{"compound": "Rb2LiScBr6", "space_group": "Fm-3m, #225", "method": "r2SCAN+rVV10 shifted to the HSE06 gap", "refractive index at long wavelengths": 1.83, "electronic permittivity": 3.34, "refractive index at 589 nm": 1.87, "Abbe number": 24, "onset of direct absorption at 1 per μm [eV]": 4.46, "computed onset above band gap [eV]": 0.11}
{"compound": "Na6Be8O11", "space_group": "P-1, #2", "method": "r2SCAN shifted to the HSE06 gap", "refractive index at long wavelengths": 1.56, "electronic permittivity": 2.43, "refractive index at 589 nm": 1.57, "birefringence at long wavelengths": 0.018, "birefringence at 589 nm": 0.019, "Abbe number": 58}